Within r2SCAN, cadmium lead telluride (Cd₆PbTe₇) (R3m, #160) is found to have a formation energy from the elements of -0.5 eV/atom. zirconium tungsten nitride (Zr₂WN₃) (P3̄m1, #164) was studied in WC, where its electronic DOS in a window of about ±0.2 eV centered on the Fermi energy equals 0.455 states/eV per atom. Within r2SCAN, Pb2HgSnTe4 (P4mm) (remark: without LO-TO splitting) is found to have a top zone-centre optical mode of 109 cm⁻¹. RhSn2 (I4/mcm) (+2% biaxial strain in the (001) plane) was studied in r2SCAN (remark: without LO-TO splitting), where its top zone-centre optical mode equals 229 cm⁻¹. Within HSE06, K₂CdSiSe₄ (I4̄2m, #121) (on the lattice of Ag2CdSiSe4) is found to have a calculated energy gap of 2.2 eV. Within TM, ordered Sn₀.₅Ge₀.₅ (F4̄3m, #216) (+1.5% biaxial strain in the (001) plane) is found to have a V/N of 29 Å^3/atom. Re₃Ga intermetallic (Fm3̄m, #225) (on the lattice of Mn3Ga) was studied in PBEsol, where its electronic DOS in a window of about ±0.2 eV centered on the Fermi energy equals 0.714 states/eV per atom. Within vdW-DF-cx, InSiTe₃ (P3̄1m, #162) is found to have a lowest ω_opt(Γ) (< 0 if imaginary) of 15.44 cm⁻¹. Within r2SCAN, SrMgAsO₄F (C2/c, #15) is found to have a ⟨d⟩ from the Sr site to its 7 NNs of 2.572 Å. Within rVV10, H₄SnP₂F₂ (C2/m, #12) (-1% biaxial strain in the (001) plane) is found to have a calculated energy gap of 0.8 eV. Within r2SCAN, titanium tantalum nickel silicide (TiTaNi₂Si₂) (Amm2, #38) is found to have a cell parameter a of 3.228 Å, a unit-cell parameter b of 3.931 Å, a c-axis lattice parameter of 12.81 Å, a theoretical density of 8.221 g cm⁻³ and a mean NN distance of 2.485 Å. Within PBEsol, Ga4B2As3Sb3 (P3m1) is found to have an isotropic shear modulus μ (Hill approximation) of 32.51 GPa, a modulus of elasticity (Hill average) of 83.85 GPa, a second-order elastic constant C11 of 99.15 GPa, a second-order elastic constant C12 of 48.80 GPa, a second-order elastic constant C13 of 38.80 GPa and a second-order elastic constant C33 of 153.8 GPa. calcium magnesium oxide (Pmmn, #59) (+0.8% biaxial strain in the (001) plane) was studied in HSE06+BSE, where its refractive index at λ = 589 nm from the Bethe–Salpeter equation equals 1.958. Within HISS, FeMn₄ intermetallic (I4/m, #87) (at 8 GPa) is found to have a V/N of 15 Å^3/atom. MnRuNiAl (F-43m) was studied in PET-OMat-S (machine-learned potential), where its lowest ω_opt(Γ) (< 0 if imaginary) equals 192.6 cm⁻¹. Within SevenNet-l3i5 (machine-learned potential), Sr₂AgAuNi₂Si₄ (C222, #21) is found to have an isotropic shear modulus μ (Hill approximation) of 30.43 GPa, a modulus of elasticity (Hill average) of 81.40 GPa, a Hill-averaged Poisson ratio of 0.338, a longitudinal sound speed in the polycrystalline material of 4.413 km s⁻¹, a transverse sound velocity vt of the polycrystalline aggregate of 2.186 km s⁻¹ and a Debye characteristic temperature from elastic data of 276.1 K. sodium hafnium bromide (Na₂HfBr₆) (C2/m, #12) was studied in GAM (remark: doubtful), where its average electron effective mass equals 1.78 m₀. Ti₄AgAl₃ intermetallic (I4/mmm, #139) was studied in PBEsol, where its lowest ω_opt(Γ) (< 0 if imaginary) equals 123.0 cm⁻¹, its phonon-limited basal-plane resistivity at 300 K equals 19.66 μΩ-cm, its c-axis electron-phonon resistivity at 300 K equals 96.58 μΩ-cm, its λe-ph equals 0.335 and its mean free path of electrons at 300 K equals 5.350 nm. Within PBEsol, Sc₄TiVPd₆ intermetallic (C2/m, #12) is found to have a bulk modulus B of 131 GPa. beryllium zinc sulfide (BeZn₃S₄) (P4̄m2, #115) was studied in LDA, where its orientationally averaged effective hole mass (harmonic average) equals 0.403 m₀. Pd₃Au intermetallic (Pmm2, #25) was studied in HSE06, where its electronic DOS in a window of about ±0.2 eV centered on the Fermi energy equals 0.958 states/eV per atom. Nb₆C₂ON₃ (Cm, #8) (+1.2% biaxial strain in the (001) plane) was studied in r2SCAN, where its lowest ω_opt(Γ) (< 0 if imaginary) equals 180.6 cm⁻¹. vanadium ruthenium iridium oxide (VRuIr₂O₈) (Immm, #71) was studied in r2SCAN, where its V/N equals 10 Å^3/atom. Within OFR2, aluminum zirconium oxide (Al₂ZrO₅) (Cmcm, #63) (+1% biaxial strain in the (001) plane, other dimensions held) is found to have a calculated smallest valence-to-conduction band gap at the same k-point of 4.954 eV. Hf₈AlPb₃ intermetallic (P422, #89) was studied in LDA (remark: doubtful: it includes the strain energy of another functional's geometry), where its formation energy from the elements equals -0.1 eV/atom. Al2PSb (Pmn21) was studied in r2SCAN (remark: without LO-TO splitting), where its top zone-centre optical mode equals 411 cm⁻¹. potassium cadmium tin sulfide (K₂CdSnS₄) (C2, #5) was studied in AM05, where its formation energy from the elements equals -0.8 eV/atom. Within PBEsol, AuIn₂SbTe₂ (I4̄m2, #119) is found to have a lowest ω_opt(Γ) (< 0 if imaginary) of 21.96 cm⁻¹. ordered AlAs₀.₅Sb₀.₅ (P3m1, #156) was studied in Hartree-Fock, where its calculated energy gap equals 6.3 eV. Within PBEsol, Cd₃Zn₃S₂Te₄ (P3m1, #156) (+3.38% shear strain between [1-100] and [0001]) is found to have a lowest ω_opt(Γ) (< 0 if imaginary) of 19.76 cm⁻¹. YPt₅ intermetallic (F4̄3m, #216) was studied in PBEsol, where its electronic DOS in a window of about ±0.2 eV centered on the Fermi energy equals 0.874 states/eV per atom. Within HSE06, CaMgS₂O₈ (P3̄m1, #164) is found to have a cell parameter a of 5.079 Å, a c-axis lattice parameter of 6.652 Å, a theoretical density of 2.866 g cm⁻³ and a mean NN distance of 1.597 Å.